First-principles data

r2SCAN+U predicts that Ca3Co2V3O12 (space group C2/c, monoclinic) has a formation enthalpy of -2.62 eV per atom.
r2SCAN+rVV10 gives Y2Cu2Ag (space group P4/mbm, tetragonal) a computed VBM–CBM gap of 0.00 eV.
HSE06 predicts that KLi2BO3 (space group Pmmn, orthorhombic) has a computed minimum direct band gap of 6.00 eV.
PBEsol gives YZrSb (space group I4/mmm, tetragonal) a G of 45 GPa and a Young's modulus of 115 GPa.
r2SCAN+rVV10 gives CsHg (space group P-1, triclinic) a Wulff shape elongation of 1.02, an ECS flatness of 1.091, an area fraction of the dominant facet family in the Wulff shape of 24 %, a Wulff-shape surface energy Σγ_hkl A_hkl/ΣA_hkl of 0.20 J m⁻² and a formation energy of a 5 nm nanoparticle of -0.166 eV per atom.
PBEsol gives LaMoO4 (space group I4_1/a, tetragonal) a formation enthalpy of -2.66 eV per atom.
r2SCAN gives C6N16 (space group P6_3/m, hexagonal) a ρ of 1.73 g/cc, a formation energy with respect to competing phases of 425 meV atom⁻¹ and a cohesive energy per atom of 5.15 eV per atom.
r2SCAN gives hexagonal Sc3In a formation enthalpy of -0.38 eV per atom.